Computed values

Ir10Au22Be15 (space group P2/m); r²SCAN; theoretical density: 16.27 g/cm3; decomposition energy (negative if stable): 9 meV per atom; cohesion energy: 4.65 eV/atom; DOS at the Fermi level: 0.21 per eV per atom
orthorhombic Bi1 O3 Sb1 (space group Pna2$_1$, #33); r²SCAN; theoretical density: 7.09 g/cm3; decomposition energy (negative if stable): 16 meV per atom; cohesion energy: 4.03 eV/atom
Ca2CoNi3Si4 (space group P-4m2); r²SCAN; theoretical density: 4.70 g/cm3; decomposition energy (negative if stable): -1 meV per atom; cohesion energy: 4.77 eV/atom; DOS at the Fermi level: 0.48 per eV per atom
monoclinic N6 Pb2 Sr7 V2 (space group C2/m, #12); r²SCAN+rVV10; theoretical density: 5.41 g/cm3; decomposition energy (negative if stable): 121 meV per atom; cohesion energy: 4.52 eV/atom; DOS at the Fermi level: 0.28 per eV per atom
rhombohedral Sb2 Si1 Te4 (space group R$\bar{3}$m, #166); rev-vdW-DF2; theoretical density: 6.10 g/cm3; decomposition energy (negative if stable): 72 meV per atom
ZrMo2C3 (space group P63/mmc); r²SCAN; theoretical density: 7.97 g/cm3; cohesion energy: 7.03 eV/atom; DOS at the Fermi level: 0.173 per eV per atom
monoclinic Nb5 Sb1 Se3 (space group P2$_1$/c, #14), spin-paired calculation; r²SCAN+rVV10; theoretical density: 7.84 g/cm3; cohesion energy: 5.68 eV/atom; DOS at the Fermi level: 0.413 per eV per atom
La3Bi2Ga3O12 (space group Ia-3d); r²SCAN; theoretical density: 7.01 g/cm3; decomposition energy (negative if stable): 45 meV per atom; cohesion energy: 5.45 eV/atom
rhombohedral As2 Ge17 Sn1 (space group R3m, #160); r²SCAN+rVV10; theoretical density: 5.41 g/cm3; decomposition energy (negative if stable): 18 meV per atom; cohesion energy: 3.93 eV/atom; DOS at the Fermi level: 0.03 per eV per atom
tetragonal O2 Ru1 Ti4 (space group I4/mmm, #139); r²SCAN; theoretical density: 6.42 g/cm3; decomposition energy (negative if stable): 44 meV per atom; cohesion energy: 6.24 eV/atom; DOS at the Fermi level: 0.23 per eV per atom
hexagonal Ga1 O3 Sc1 (space group P6$_3$cm, #185); r²SCAN; theoretical density: 4.97 g/cm3; decomposition energy (negative if stable): -1 meV per atom; cohesion energy: 6.05 eV/atom
tetragonal Al2 Os2 Si1 (space group I4mm, #107); r²SCAN; theoretical density: 11.54 g/cm3; decomposition energy (negative if stable): -48 meV per atom; cohesion energy: 6.21 eV/atom
orthorhombic Ni1 Tb1 Zn1 (space group Pnma, #62); r²SCAN; theoretical density: 8.96 g/cm3; decomposition energy (negative if stable): -4 meV per atom; DOS at the Fermi level: 0.59 per eV per atom
hexagonal Ba2 Cu1 (space group P6$_3$/mmc, #194); r²SCAN+rVV10; theoretical density: 4.15 g/cm3; decomposition energy (negative if stable): 158 meV per atom; cohesion energy: 2.71 eV/atom; DOS at the Fermi level: 0.98 per eV per atom
NdPa2O6 (space group P-3m1); r²SCAN; theoretical density: 9.41 g/cm3; decomposition energy (negative if stable): -2 meV per atom; DOS at the Fermi level: 0.26 per eV per atom
hexagonal Na1 Nb1 Se2 (space group P6$_3$/mmc, #194); r²SCAN+rVV10; theoretical density: 5.64 g/cm3; decomposition energy (negative if stable): -41 meV per atom; cohesion energy: 4.53 eV/atom